With r²SCAN, we obtain for VNi₄Al₃ in P4/mmm, tetragonal (remark: With all its spins parallel, the crystal lies 3.5 meV per spin above this order in r2SCAN, which is far less than in the model. So its spins don't follow the model, and none of these values can be relied on) a mean atomic spin moment of vanadium including its induced spin density of 0.71 μB. Calculations on NbV₂Fe₃ in P4/mmm, tetragonal with r²SCAN yield a mean atomic spin moment of vanadium including its induced spin density of 1.49 μB. With r²SCAN, we obtain for LaY₅In₃ in P6₃/mcm, hexagonal a mean atomic spin moment of lanthanum including its induced spin density of 2.6 μB. With r²SCAN+U, we obtain for bismuth nickel manganese oxide in C2/c, monoclinic a mean atomic spin moment of nickel including its induced spin density of 2 μB and a mean atomic spin moment of manganese including its induced spin density of 3 μB. With r²SCAN+U+rVV10, we obtain for NiZrBr₆ in P3̄1m, trigonal a mean atomic spin moment of nickel including its induced spin density of 2 μB. Calculations on Sc2CrRu3 in P63/mmc with r²SCAN (remark: With all its spins parallel, the crystal lies 114 meV per spin above this order in r2SCAN, which is far more than in the model. So its spins don't follow the model, and none of these values can be relied on) yield a mean atomic spin moment of chromium including its induced spin density of 6.35 μB. With r²SCAN, we obtain for Ca2MgRhO6 in P21/c a mean atomic spin moment of rhodium including its induced spin density of 2.86 μB. With r²SCAN, we obtain for FeRhSe₄ in P2₁/c, monoclinic a mean atomic spin moment of iron including its induced spin density of 2.85 μB. Calculations on Li₄MnCr₃O₈ in C2/m, monoclinic with r²SCAN yield a mean atomic spin moment of manganese including its induced spin density of 3.93 μB. With r²SCAN+rVV10, we obtain for Y₄MnSe₇ in Cm, monoclinic a mean atomic spin moment of manganese including its induced spin density of 5 μB. Calculations on FrYMnTe₃ in Cmcm, orthorhombic with r²SCAN yield a mean atomic spin moment of manganese including its induced spin density of 4.9 μB. Calculations on K₂OsF₆ in P3̄m1, trigonal with r²SCAN yield a mean atomic spin moment of osmium including its induced spin density of 2 μB. With r²SCAN+U, we obtain for LiInCr₄O₈ in F4̄3m, cubic a mean atomic spin moment of chromium including its induced spin density of 3 μB. Calculations on Gd₆PoO₁₂ in R3̄, rhombohedral with r²SCAN yield a mean atomic spin moment of gadolinium including its induced spin density of 7 μB. With r²SCAN+rVV10, we obtain for Cs2TcI6 in Fm-3m a mean atomic spin moment of technetium including its induced spin density of 3 μB.